- o-hafnium oxide (Pca21), Zr–Ti complex (Zr_Hf–Ti_Hf), charge -2, spin 1, about C1 symmetry, nucleus: O with 3 Hf at 2.11 to 2.17 Å and 1 Ti at 2.19 Å, 2.19 Å from the atom with the most spin: PBEsol on HSE06 geometries (remark: the electron may be partly the host's own) ¹⁷O A_iso 2.33 MHz, anisotropic part b of the ¹⁷O hyperfine interaction (A∥ = a_iso + 2b) 0.66 MHz, ¹⁷O CQ -1.13 MHz, Voronoi spin population of the atom 0.031 electrons
- corundum (alumina), N–Ca complex (N_O–Ca_Al), charge -1, spin 1/2, about C1 symmetry, nucleus: O with 4 Al at 1.85 to 1.97 Å, 2.63 Å from the atom with the most spin: DD-PBE0 on HSE06 geometries ¹⁷O A_iso -11.6 MHz, anisotropic part b of the ¹⁷O hyperfine interaction (A∥ = a_iso + 2b) -4.01 MHz, ¹⁷O CQ 2.23 MHz, Voronoi spin population of the atom 0.022 electrons